## karrooite (MgTi2O5) (Cmcm)
derived from the RPA on formation and cohesion (on r²SCAN's orbitals) results
formation energy per O atom by the RPA: -5.11 eV

## Ba1 O2 Zn1 (P3121)
derived from the RPA on formation and cohesion (on r²SCAN's orbitals) results
formation energy per O atom by the RPA: -4.64 eV

## YScO3 (Pnma)
derived from the RPA on formation and cohesion (on r²SCAN's orbitals) results
formation energy per O atom by the RPA: -6.48 eV

## Ba1 O2 Sr1 (R-3m)
derived from the RPA on formation and cohesion (on r²SCAN's orbitals) results
formation energy per O atom by the RPA: -5.79 eV

## α-AgGaO2
derived from the RPA on formation and cohesion (on r²SCAN's orbitals) results
formation energy per O atom by the RPA: -2.87 eV

## B6 Ca7 O18 Zr1 (R-3)
derived from the RPA on formation and cohesion (on r²SCAN's orbitals) results
formation energy per O atom by the RPA: -5.61 eV

## cubic pyrochlore Cd2Nb2O7
derived from the RPA on formation and cohesion (on r²SCAN's orbitals) results
formation energy per O atom by the RPA: -3.56 eV

## langasite-type Ca3Ga3TaSi2O14
derived from the RPA on formation and cohesion (on r²SCAN's orbitals) results
formation energy per O atom by the RPA: -4.82 eV